KAuSe2O8 (space group P-1) was studied in PBEsol (remark: doubtful), where its electron effective mass equals 4.39 electron masses.

Within HSE06, Be2CdZn2S5 (space group R3m) (+1% (11-20) biaxial strain) (remark: without LO-TO splitting) is found to have a highest zone-center phonon of 630 cm⁻¹.

Within HISS, Na2CsNbO4 (space group I-42m) (-3% biaxial strain in the (001) plane) is found to have a lowest optical phonon at the zone centre (negative if imaginary) of 87.85 cm⁻¹.

Within r2SCAN, CrP2 (space group P63/mmc) is found to have a formation energy of -0.29 eV per atom.

Within DD-RSH-CAM, YWN3 (space group P21/m) is found to have a calculated smallest direct gap of 2.675 eV.

Within PBEsol, MgAg2SiS4 (space group P-42m) is found to have an elastic constant C13 of 58.21 GPa, an elastic constant C33 of 84.99 GPa, an elastic constant C44 of 25.62 GPa, a Poisson's ratio (Hill average) of 0.374, a longitudinal speed of sound in a polycrystal of 4.862 km/s and a transverse speed of sound in a polycrystal of 2.181 km/s.

Within PBEsol, TaTiSi2C4 (space group P3m1) is found to have a bulk modulus of 200 GPa.

2H-YCuO2 (space group P63/mmc) was studied in MACE-MPA-0 (machine-learned potential), where its formation energy equals -2.51 eV per atom.